Simulation summary

crystal, system, functional, shortest bond from adsorbate Mo to surface Zn [Å], shortest bond from adsorbate Cl to surface Zn [Å], longest Mo-Cl bond length within the adsorbate [Å]
MoCl5 adsorbed on Mo(110) precovered with 14.3 Zn per nm², 1.12 nm² cell, rev-vdW-DF2, 2.93, 2.36, 2.46